Computed values

With r2SCAN meta-GGA, we obtain for Mn4Co5Ga (P4/mmm) a net moment of 0.00 μB/atom.
Calculations on F6NSb3 (#146) with HSE06 hybrid DFT yield a computed band gap of 5.09 eV.
With r²SCAN+rVV10, we obtain for tin telluride (Sn2Te5) (#12) a density of 5.93 g/cm³, an energy above competing phases of 74 meV/atom and a cohesive energy of 2.87 eV/atom.
Calculations on AsCuLaO (#129) with r2SCAN meta-GGA yield a density of 6.79 g/cm³, an energy above competing phases of -31 meV/atom, a cohesive energy of 5.32 eV/atom and a states at Fermi level of 0.37 per eV per atom.